GeAs (C2/m), (20-1) surface
functional: DFT (r2SCAN)
surface energy per unit area: 0.05 J/m^2

Zn2Ni3O8 (C2/m)
functional: hybrid DFT (HSE06)
mean atomic volume: 9.7 Å³ per atom

Tb4Zr2N5 (R-3m), dilute O impurity
functional: DFT (r2SCAN)
enthalpy of solution of O substituting for N: -7.26 eV
solution energy of O on the N site at saturation: -0.33 eV
relaxation volume of O on the N site: -2.4 Å^3

Ca3Sn2As2Se2 (P-3m1)
functional: DFT (r2SCAN)
K_0: 48 GPa

GaCrMo2O8 (Immm)
functional: DFT (r2SCAN)
theoretical energy gap: 0.75 eV

RbY2Sc2Hf2B10O2 (P-6m2)
functional: DFT (r2SCAN)
magnetization M: 0.00 μB per atom

iridium(III) fluoride (R-3c)
functional: hybrid DFT (HSE06)
theoretical energy gap: 3.31 eV

TiGe2F8 (Pc), (10-3) slab
functional: r2SCAN+rVV10
surface energy per unit area: 0.22 J/m^2